First-principles data

Within CCSD(T)//ωB97X-D3(BJ), the protonolysis reaction GeH4(g) + HCOOH(g) → GeH3OCHO(g) + H2(g) is found to have a ΔH_r(T = 298 K) of -25.3 kJ/mol.
CH3C(CH3)CHC(CH3)CH3* on Ru(10-15) was studied in rev-vdW-DF2, where its net Bader charge of the adsorbate equals -0.26 e, its adsorption-induced work function change at a coverage of one adsorbate per 1.35 nm² equals -0.53 eV and its highest harmonic vibrational frequency of the adsorbate equals 3042 cm^-1.
Within PBEsol on r2SCAN geometries, a neutral missing aluminum atom (V_{Al}) in CuAl2 (copper dialuminide) (I4/mcm) (rich limits from the elemental reference phases or the onset of spontaneous vacancy formation, neglecting secondary compound phases) (remark: not checked against measurements) is found to have an E_f (Cu-rich) of 1.24 eV and an E_f (Al-rich) of 1.50 eV.
the CF⁺ + I + 2e⁻ channel in electron ionization of gaseous CFI was studied in CCSD(T)//ωB97X-D3(BJ), where its 0 K thermochemical threshold energy equals 10.97 eV.
Within rev-vdW-DF2, the band of the O-H stretch of OH bonded to Hf and Si (one mode per cell) at the reacting site after the step O-H* + Hf(NEtMe)4 → O-Hf(NEtMe)3* + HNEtMe on α-cristobalite SiO2(101) slab bearing 4.9 single silanols (≡Si-OH) per square nanometer of surface (computational cell 1.6 nm² in area) (remark: not checked against measurements; the product may have lower forms) is found to have an out-of-plane IR intensity per cell of 5.9 km/mol.
Within DD-r2SCAN, niobium incorporated on the hafnium sublattice (Nb_{Hf}) in baddeleyite-type hafnium oxide (spin state with total moment 1 μB for defect charge 0 and 2 μB for defect charge -1) (remark: the host also self-traps holes; such values missed their lab check) is found to have a vertical PL energy, valence band hole captured by the defect at q = -1 of 3.90 eV and a vertical photoionization energy for hole emission from charge state 0 of 5.82 eV.
Within LC-ωPBE-D3(BJ)/SMD//B3LYP-D4, Zr-N scission by OH⁻ at an oxidized Zr nitride surface (aqueous, cluster model Zr(OH)3-NHZr(OH)3) (microsolvated by 3 additional H2O, c(etchant) = 1 mol/L, bond hydrolysis) (remark: this method missed its lab check; no saddle was found, so a constrained structure stands in for it; includes the metal's uptake of water; the metal may hold too few waters; forms with a further bridge, which can be much lower, were left out) is found to have a relative Gibbs free energy of the Zr–N cleavage TS at 25 °C (separated reactants = 0) of -106.3 kJ/mol.
Within B2GP-PLYP-D3(BJ)//ωB97X-D3(BJ), the gas-phase dissociative ionization e⁻ + WCl5(NHMe2) → WCl5 + HNMe2⁺ + 2 e⁻ (remark: not checked against measurements) is found to have a 0 K thermochemical threshold energy of 9.62 eV.
H_i defect in amorphous In-Ga oxide, cation ratio In:Ga = 1:1 (S7 (180-atom structural model)) was studied in r2SCAN + transition-state theory (remark: a learned potential made the glass; not checked against measurements), where its D(H⁺)/D(D⁺) at 100 °C equals 2.7, its D(H⁺)/D(D⁺) at 200 °C equals 2.0, its D(H⁺)/D(D⁺) at 300 °C equals 1.7 and its D(H⁺)/D(D⁺) at 400 °C equals 1.6.
Within r2SCAN, an O atom (bonded to 1 In and 2 Ga; 1.62 Å from the defect) at an O vacancy (charge +2; the missing O was bonded to 2 In and 1 Ga; nearest metals Ga at 1.9 Å, In at 2.4 Å, In at 2.6 Å, Ga at 3.5 Å and Ga at 3.5 Å) in a-InGaZnO4 cooled at a rate of 270 × 10¹² K/s (remark: such values missed their lab check; a learned potential made the glass) is found to have a nuclear quadrupole coupling constant C_Q of ¹⁷O of 4.21 MHz and an EFG asymmetry parameter η of 0.70.
Within HSE06 on r2SCAN geometries, an O atom (bonded to 1 In and 3 Zn; 3.82 Å from the defect) at an O vacancy holding one H (charge +1; as H on metal; the missing O was bonded to 4 In; nearest metals In at 1.9 Å, In at 2.3 Å, In at 2.3 Å, In at 2.4 Å and In at 3.8 Å) in a-InGaZnO (In:Ga:Zn = 5:1:6) (remark: such values missed their lab check; a learned potential made the glass) is found to have a nuclear quadrupole coupling constant C_Q of ¹⁷O of -2.20 MHz.
Within HSE06, iridium incorporated on the boron sublattice (Ir_{B}) in h-boron nitride (P6_3/mmc) is found to have a lower end of the stable charge-state range of -3 e.
Within r2SCAN+rVV10, one H2O molecule in amorphous La2O3 (at one cell's lowest site, centred 2.51 Å from the nearest atom of the undisturbed glass, closest contact H to O 1.54 Å) (remark: not checked against measurements; a learned potential made the glass; for the intact gas, which may also react with the glass) is found to have an E_sol (vs. free gas, < 0 if bound) of -1.00 eV and a zero-point correction to the dissolution energy of 0.08 eV.
Within ωB97M-V without VV10//ωB97X-D3(BJ), gaseous GaMe(OH2) (name: aqua(methyl)gallium) is found to have a net dipole moment of 3.01 D.
the surface step Al(Me-amd)(C2H5)* → Al(C2H5)* + Me-amd* on the Al/Co-terminated CoAl(110) surface (Me-amd: N,N'-dimethylacetamidinate) was studied in RPBE//rev-vdW-DF2, where its activation energy (E_a) relative to the adsorbed reactant state equals 0.28 eV.
Within PBEsol on r2SCAN+rVV10 geometries, lanthanum substituted for hafnium at the head-to-tail 90° domain wall on the (011) plane of HfO2 (space group Pca2_1) (b↔c twin (a,c,b), q = -1, defect at (0, 0, 0) of nonpolar parent cell, DW area 74 Å²/defect, O stays in its cation tetrahedron on DW motion) (remark: not checked against measurements) is found to have a barrier to domain-wall motion in the defect-free reference, same wall area of 0.079 eV.
Within r2SCAN + Landauer transport, the fcc Cu(111) / about 10 Å of melt-quenched Ta / fcc Cu(111) junction (lowest-energy of 3 small samples, listed bottom to top, close-packed rows parallel, both leads aligned) (remark: this method missed its lab check on sharp joins of pure metals; a learned potential made the glass; the film is partly ordered) is found to have an area-specific resistance of 2.30 fΩ m², an electron reflection coefficient R (mean) of 71.9 % and a ballistic Landauer conductance per unit area of 0.3131 ×10¹⁵ S/m².
gaseous Sn(OH)(dmap) (name: (1-dimethylamino-2-propoxo)(hydroxo)tin) was studied in ωB97M-V//ωB97X-D3(BJ) (remark: not checked against measurements; the ion is at best metastable), where its anion vertical detachment energy (after anion rearrangement) equals 1.12 eV.
Within PBEsol, gallium-doped wurtzite Al0.75Sc0.25N (16.7% of cation sites) ((0001) epitaxial film, biaxial strain of +2%, alloy modelled by one Al28Sc12Ga8N48 SQS, spatially uniform P reversal passing through hexagonal BN-like layers) (remark: the same calculation in r2SCAN+rVV10 missed its lab check; real films switch at far lower fields) is found to have an E_c,int from the path's maximum slope, forward direction of 18.1 MV/cm and an ideal coercive field from the steepest point of the switching energy profile, backward of 17.8 MV/cm.
The reaction O-[C2H6ClSi]* + MoO2Cl2 → O-MoOCl2(O[C2H6ClSi])* at a full inhibitor layer of dichlorodimethylsilane (bound by SiMe2Cl2 + H* → SiC2H6Cl* + HCl; 3.6 per nm²), less one molecule per cell, on amorphous Al2O3 surface bearing 7.2 OH groups per nm² (1.11 nm² of surface per supercell) was studied in rev-vdW-DF2//r2SCAN+rVV10 (remark: not checked against measurements; one patch of a glass that a learned potential made; the slab has a lower form), where its transition-state energy relative to the separated reactants equals 0.36 eV, its reaction barrier from the adsorbed state equals 0.90 eV and its adsorbed-product state energy with respect to the isolated reactants equals -0.88 eV.
Within optB86b-vdW on r2SCAN geometries, palladium impurity atoms dissolved in TiSi2 (titanium disilicide) (Fddd) (rich limits from the elemental reference phases or the onset of spontaneous vacancy formation, neglecting secondary compound phases) (remark: the same calculation in r2SCAN missed its lab check; this route is in doubt) is found to have an equilibrium E_a for Si-vacancy-assisted diffusion from the ground-state site, Ti-rich of 2.06 eV and an activation energy for Si-vacancy-mediated diffusion at equilibrium under Si-rich conditions, referenced to the most stable site of 4.08 eV.
Within r2SCAN, amorphous NbN with one Nb atom replaced by Cu (mean value over the sites sampled) (remark: not checked against measurements; a learned potential made the glass; some hops differ from the host atom's; only 2 sites gave a value; sites were chosen for an easy hop of the host's atom) is found to have a solute–vacancy binding energy for an adjacent Nb vacancy (positive = attraction) of 0.13 eV.
Within r2SCAN+rVV10//rev-vdW-DF2, CH3CH(CH3)OH(ads) → CH3CH(CH3)O(ads) + H(ads) on the Rh(111) surface (remark: not checked against measurements; the slab's lower magnetic state isn't used) is found to have an energy of reaction with all species adsorbed separately of -0.42 eV.
An O atom (bonded to 1 In and 3 Zn at 1.94 to 2.20 Å) in indium zinc oxide (amorphous, 1 In per 5 Zn) (quenched, defect-free, sample ID 2) was studied in LAK on r2SCAN geometries (remark: such values missed their lab check; a learned potential made the glass; the sign means little, as η is near 1), where its nuclear quadrupole coupling constant C_Q of ¹⁷O equals 1.73 MHz.